Calculated properties

- AlB2-type YB2 [P6/mmm], (11-20) surface, 6.5 Å film: PBEsol electron work function 3.11 eV
- LiAg3I4 [P-43m], Pd substituting for Li, 1 in 4: PBEsol unit-cell parameter a 6.403 Å, ⟨dNN⟩ (dopant site, 4-fold coordination) 2.679 Å, relative change in mean atomic volume -0.783 %
- Re3Te2Se2Br [No. 2]: PET-OMat-S+D3(BJ) (machine-learned potential) average volume per atom 25.0 Å³/atom
- rutile-type silica, (001) surface plane, 8.0 Å thick film: PBE+D3(BJ) electron affinity 4.23 eV [experimental value: SiO2 (amorphous): electron affinity 0.9 eV (300 K, approximate)]